Task: estimate the DFT-PBEsol result for SrAuGa3 (space group I4mm) (on the lattice of SrNiGa3).
Answer: density of states within about 0.2 eV of the Fermi energy 0.338 states/eV per atom, directionally averaged bare plasma frequency 5.914 eV, ab-plane unscreened plasma frequency 6.160 eV, bare c-axis plasma frequency ωp,c 5.387 eV, orientation-averaged ρλ product 12.51 10⁻¹⁶ Ω m² and basal-plane ρλ 11.24 10⁻¹⁶ Ω m²

Q: What does DFT-PBEsol give for BaAg2Al (space group R-3m) (on the lattice of BaCu2Al)?
A: The density of states within about 0.2 eV of the Fermi energy is 0.501 states/eV per atom, the avg. Fermi velocity vF is 6.243 10⁵ m/s, the directionally averaged bare plasma frequency is 5.491 eV, the ab-plane unscreened plasma frequency is 6.353 eV, the bare c-axis plasma frequency ωp,c is 3.123 eV and the orientation-averaged ρλ product is 13.40 10⁻¹⁶ Ω m².